Calculated properties

gaseous AsI3, name: arsenic triiodide / CCSD(T)//ωB97X-D3(BJ) / vertical IP: 9.01 eV
gaseous Ti(OMe)4(OH2), name: aquatetramethoxotitanium / ωB97M-V//ωB97X-D3(BJ) (remark: not checked against measurements) / vertical IP: 9.55 eV / adiabatic IE: 8.36 eV / AEA (anion consists of loosely bound fragments): 0.68 eV / VDE of the anion (dissociated into weakly bound fragments): 1.78 eV
gaseous CHF=CF, name: 1,2-difluorovinyl radical / CCSD(T)//ωB97X-D3(BJ) (remark: not checked against measurements) / vertical IP: 10.68 eV / vertical first electron affinity: 1.26 eV / E(neutral) − E(anion) at the anion's equilibrium geometry: 2.65 eV
gaseous Bi(vinyl)2, name: divinylbismuth / ωB97M-V//ωB97X-D3(BJ) (remark: not checked against measurements) / vertical IP: 7.01 eV / adiabatic IE: 6.99 eV / vertical first electron affinity: 1.12 eV / electron affinity (adiabatic): 1.24 eV / E(neutral) − E(anion) at the anion's equilibrium geometry: 1.24 eV
gaseous Mn(MeCp)(CO), name: carbonyl(methylcyclopentadienyl)manganese / PBE0-D3(BJ)//ωB97X-D3(BJ) (remark: not checked against measurements) / vertical IP: 6.45 eV / vertical first electron affinity: 0.32 eV / electron affinity (adiabatic): 0.59 eV / E(neutral) − E(anion) at the anion's equilibrium geometry: 0.85 eV
gaseous HfOF2, name: difluorooxohafnium / PBE0-D3(BJ)//ωB97X-D3(BJ) (remark: not checked against measurements) / vertical IP: 10.90 eV / adiabatic IE: 10.12 eV / vertical first electron affinity: 1.93 eV / electron affinity (adiabatic): 1.96 eV / E(neutral) − E(anion) at the anion's equilibrium geometry: 2.12 eV
gaseous NiH2, name: nickel dihydride / r2SCAN-D4//ωB97X-D3(BJ) (remark: not checked against measurements; a ground state's spin is unsure) / vertical IP: 9.80 eV / IP_ad (cation rearranges during geometry optimization): 7.93 eV / vertical first electron affinity: 1.25 eV / electron affinity (adiabatic): 1.66 eV
gaseous NbMe4, name: tetramethylniobium / r2SCAN-D4//ωB97X-D3(BJ) (remark: not checked against measurements) / vertical IP: 6.26 eV / adiabatic IE: 5.99 eV / vertical first electron affinity: 0.34 eV / electron affinity (adiabatic): 0.66 eV / E(neutral) − E(anion) at the anion's equilibrium geometry: 0.92 eV
gaseous TiEtCl, name: chloro(ethyl)titanium / B2GP-PLYP-D3(BJ)//ωB97X-D3(BJ) (remark: not checked against measurements; not a one-electron transition, so may not be a spectrum's first strong band) / vertical IP: 7.10 eV
gaseous IrOCl, name: chlorooxoiridium / ωB97M-V//ωB97X-D3(BJ) (remark: not checked against measurements) / vertical IP: 10.15 eV / adiabatic IE: 10.07 eV / vertical first electron affinity: 2.42 eV
gaseous SiMe3Br, name: bromotrimethylsilane / PBE0-D3(BJ)//ωB97X-D3(BJ) (remark: not checked against measurements) / vertical IP: 9.81 eV / adiabatic IE: 9.52 eV
gaseous BeH2, name: beryllium dihydride / PBE0-D3(BJ)//ωB97X-D3(BJ) (remark: not checked against measurements) / vertical IP: 11.77 eV / IE_ad (cation made up of loosely associated fragments): 10.33 eV
gaseous WF5(NHtBu), name: (tert-butylamido)pentafluorotungsten / B2GP-PLYP-D3(BJ)//ωB97X-D3(BJ) (remark: not checked against measurements) / vertical IP: 10.44 eV / vertical first electron affinity: 2.04 eV / electron affinity (adiabatic): 2.51 eV / E(neutral) − E(anion) at the anion's equilibrium geometry: 2.94 eV
gaseous Ga(hfac), name: (hexafluoroacetylacetonato)gallium / PBE0-D3(BJ)//ωB97X-D3(BJ) (remark: not checked against measurements) / vertical IP: 9.69 eV / adiabatic IE: 8.98 eV / vertical first electron affinity: 1.31 eV / electron affinity (adiabatic): 1.86 eV / E(neutral) − E(anion) at the anion's equilibrium geometry: 2.40 eV
gaseous CH2SiMe3, name: trimethylsilylmethyl radical / CCSD(T)//ωB97X-D3(BJ) (remark: not checked against measurements) / vertical IP: 8.73 eV / IP_ad (cation rearranges during geometry optimization): 6.52 eV / vertical first electron affinity: 0.58 eV / E(neutral) − E(anion) at the anion's equilibrium geometry: 1.19 eV
gaseous Ru(CO)4(NH3), name: amminetetracarbonylruthenium / ωB97M-V//ωB97X-D3(BJ) (remark: not checked against measurements) / vertical IP: 7.68 eV / adiabatic IE: 6.65 eV / vertical first electron affinity: 0.25 eV / AEA (anion consists of loosely bound fragments): 1.01 eV / VDE of the anion (dissociated into weakly bound fragments): 2.50 eV
gaseous FeCl(CO)3, name: tricarbonylchloroiron / PBE0-D3(BJ)//ωB97X-D3(BJ) (remark: not checked against measurements; a ground state's spin is unsure) / vertical IP: 8.51 eV / adiabatic IE: 7.73 eV / vertical first electron affinity: 1.37 eV / electron affinity (adiabatic): 2.75 eV
gaseous ZnEt(tBu), name: (tert-butyl)(ethyl)zinc / PBE0-D3(BJ)//ωB97X-D3(BJ) / vertical IP: 7.91 eV
gaseous P(NH2), name: amidophosphorus / CCSD(T)//ωB97X-D3(BJ) (remark: not checked against measurements; a ground state's spin is unsure) / vertical IP: 7.70 eV / adiabatic IE: 7.47 eV / vertical first electron affinity: 0.52 eV / electron affinity (adiabatic): 0.57 eV
gaseous Ga(MeCp), name: (methylcyclopentadienyl)gallium / r2SCAN-D4//ωB97X-D3(BJ) (remark: not checked against measurements) / vertical IP: 8.37 eV / adiabatic IE: 7.86 eV
gaseous Ge(SMe)4, name: tetrakis(methanethiolato)germane / B2GP-PLYP-D3(BJ)//ωB97X-D3(BJ) (remark: not checked against measurements) / vertical IP: 8.79 eV / adiabatic IE: 8.12 eV / electron affinity (adiabatic): 0.54 eV / E(neutral) − E(anion) at the anion's equilibrium geometry: 1.92 eV
gaseous SiMe3(NHSiMe3), name: hexamethyldisilazane (HMDS) / CCSD(T)//ωB97X-D3(BJ) (remark: not checked against measurements) / vertical IP: 8.86 eV / adiabatic IE: 8.39 eV
gaseous GeCl3(OiPr), name: trichloro(isopropoxy)germane / ωB97M-V//ωB97X-D3(BJ) (remark: not checked against measurements) / vertical IP: 10.66 eV / vertical first electron affinity: 0.09 eV / electron affinity (adiabatic): 1.64 eV / E(neutral) − E(anion) at the anion's equilibrium geometry: 3.37 eV
gaseous Pt(CO)2(SMe2), name: dicarbonyl(dimethyl sulfide)platinum / r2SCAN-D4//ωB97X-D3(BJ) (remark: not checked against measurements) / vertical IP: 7.99 eV / adiabatic IE: 7.41 eV / vertical first electron affinity: 0.48 eV / electron affinity (adiabatic): 0.70 eV / E(neutral) − E(anion) at the anion's equilibrium geometry: 0.82 eV
gaseous InCl3(OMe2), name: trichloro(dimethyl ether)indium / ωB97M-V//ωB97X-D3(BJ) (remark: not checked against measurements) / vertical IP: 11.17 eV / adiabatic IE: 10.12 eV / vertical first electron affinity: 0.12 eV / electron affinity (adiabatic): 1.53 eV / E(neutral) − E(anion) at the anion's equilibrium geometry: 2.71 eV
gaseous GaBr3(thf), name: tribromo(tetrahydrofuran)gallium / B2GP-PLYP-D3(BJ)//ωB97X-D3(BJ) (remark: not checked against measurements) / vertical IP: 10.02 eV / adiabatic IE: 9.21 eV / AEA (anion consists of loosely bound fragments): 1.03 eV / VDE of the anion (dissociated into weakly bound fragments): 3.29 eV
gaseous Ti(OEt)4, name: tetraethoxotitanium / PBE0-D3(BJ)//ωB97X-D3(BJ) (remark: not checked against measurements) / vertical IP: 8.97 eV / adiabatic IE: 8.40 eV / electron affinity (adiabatic): 0.36 eV / E(neutral) − E(anion) at the anion's equilibrium geometry: 1.17 eV
gaseous W(NtBu)(NMe2)2, name: (tert-butylimido)bis(dimethylamido)tungsten / r2SCAN-D4//ωB97X-D3(BJ) (remark: not checked against measurements) / vertical IP: 5.46 eV / adiabatic IE: 5.44 eV / electron affinity (adiabatic): 0.26 eV / E(neutral) − E(anion) at the anion's equilibrium geometry: 0.69 eV
gaseous InMe(OAc), name: (acetato)(methyl)indium / ωB97M-V//ωB97X-D3(BJ) (remark: not checked against measurements) / vertical IP: 7.59 eV / adiabatic IE: 6.46 eV / vertical first electron affinity: 1.28 eV / electron affinity (adiabatic): 1.79 eV / E(neutral) − E(anion) at the anion's equilibrium geometry: 2.28 eV
gaseous Y(NH2), name: amidoyttrium / B2GP-PLYP-D3(BJ)//ωB97X-D3(BJ) (remark: not checked against measurements) / vertical IP: 6.03 eV / adiabatic IE: 6.01 eV
gaseous GaFBr2, name: dibromofluorogallium / r2SCAN-D4//ωB97X-D3(BJ) (remark: this method's mean absolute error is over its lab check's limit) / vertical IP: 10.79 eV
gaseous Al(nPr)Cl, name: chloro(propyl)aluminium / r2SCAN-D4//ωB97X-D3(BJ) (remark: not checked against measurements) / vertical IP: 7.59 eV / vertical first electron affinity: 0.90 eV / electron affinity (adiabatic): 1.32 eV / E(neutral) − E(anion) at the anion's equilibrium geometry: 1.65 eV